Crystal; Method; Remark; Result
gas-phase reaction [AlCl2(OAc)]2 → 2 AlCl2(OAc); ωB97M(2)//PBE0-D3(BJ); not checked against measurements; dissociation enthalpy at 298 K 141.9 kJ/mol
the gas-phase reaction [ZnMe(SMe)]2 → 2 ZnMe(SMe); ωB97M-V//PBE0-D3(BJ); not checked against measurements; "dissociation enthalpy at 298 K 99.9 kJ/mol; Gibbs energy of reaction at 298 K and 1 bar 47 kJ/mol; Gibbs energy of reaction at 500 K and 1 bar 8 kJ/mol; Gibbs energy of reaction at 700 K and 1 bar -30 kJ/mol"
gas-phase reaction [La(NHMe)3]2 → 2 La(NHMe)3; ωB97M-V//PBE0-D3(BJ); not checked against measurements; "dissociation enthalpy at 298 K 198.6 kJ/mol; Gibbs energy of reaction at 298 K and 1 bar 153 kJ/mol; Gibbs energy of reaction at 500 K and 1 bar 117 kJ/mol; Gibbs energy of reaction at 700 K and 1 bar 82 kJ/mol"
gas-phase reaction [B(NHtBu)3]2 → 2 B(NHtBu)3; ωB97M-V//PBE0-D3(BJ); "not checked against measurements; a species has a lower, rearranged form; the dimer is a loose pair"; "dissociation enthalpy at 298 K 35.7 kJ/mol; Gibbs energy of reaction at 298 K and 1 bar -25 kJ/mol; Gibbs energy of reaction at 500 K and 1 bar -71 kJ/mol; Gibbs energy of reaction at 700 K and 1 bar -117 kJ/mol"